1. As vacancy near the heterointerface of In₀.₅Ga₀.₅As grown pseudomorphically on InP(001), In₀.₅Ga₀.₅As side of interface 1, d = 0.8 Å, NN = 1 Ga + 3 In: hybrid DFT (HSE06) (remark: one site in one model; one charge is only metastable; this method missed its lab check) transition level above valence band of InP (+3/+1) 0.19 eV, transition level below conduction band of InP (+3/+1) 1.13 eV, transition level above valence band of In0.5Ga0.5As (+2/+1) -0.50 eV, transition level below conduction band of In0.5Ga0.5As (+2/+1) 1.02 eV, transition level above valence band of InP (+2/+1) -0.04 eV, transition level below conduction band of InP (+2/+1) 1.36 eV